Simulation summary

When ordered Mg$_{0.5}$Hg$_{0.25}$Zn$_{0.25}$S in Cm, monoclinic is calculated with PBE+D3 (remark: doubtful: it includes the strain energy of another functional's geometry), the ΔH$_{f}$ is -1.02 eV atom⁻¹.